Simulation summary

With binary-encounter-Bethe (BEB) theory on Hartree-Fock orbitals with an ωB97M-V threshold, we obtain for gaseous NiHBr (name: bromohydridonickel) (remark: not checked against measurements; Hartree-Fock's electronic state may differ from DFT's) a total electron-impact ionization cross section at the peak of 7.75 Å² and an electron energy at the peak of the ionisation cross section of 64 eV.